DFT results

tetragonal Cu$_4$Hg$_8$Ga$_3$RhS$_{16}$ (space group I$\bar{4}$, #82), compare: elements by RPBE => volume in RPBE 23.58 Å³ per atom, formation energy in RPBE -0.185 eV per atom, largest moment on an atom in RPBE 0.00 μB
L12 Ni$_3$Ge, compare: elements by RPBE => volume in RPBE 11.75 Å³ per atom, formation energy in RPBE -0.260 eV per atom; vs measured: formation enthalpy -117 kJ/mol
eta-Hf$_3$N$_2$ (space group R$\bar{3}$m, #166), compare: mixture by RPBE => volume in RPBE 14.31 Å³ per atom, formation energy in RPBE -1.260 eV per atom
NbNiB3 (space group Cmcm), compare: mixture by RPBE => volume in RPBE 9.06 Å³ per atom, formation energy in RPBE -0.517 eV per atom, largest moment on an atom in RPBE 0.00 μB
orthorhombic CaRhSb (space group Pnma, #62), compare: mixture by RPBE => volume in RPBE 22.73 Å³ per atom, formation energy in RPBE -0.773 eV per atom
tetragonal ZrNi$_4$As$_2$ (space group P4$_2$/mnm, #136), compare: elements by RPBE => volume in RPBE 13.82 Å³ per atom, formation energy in RPBE -0.502 eV per atom, largest moment on an atom in RPBE 0.00 μB
orthorhombic VSe$_5$ (space group Cmcm, #63), compare: elements by RPBE => volume in RPBE 32.34 Å³ per atom, formation energy in RPBE -0.286 eV per atom, largest moment on an atom in RPBE 1.09 μB
RbBaMn4As4 (space group P4/mmm), compare: elements by RPBE => volume in RPBE 24.67 Å³ per atom, formation energy in RPBE -0.527 eV per atom, largest moment on an atom in RPBE 3.48 μB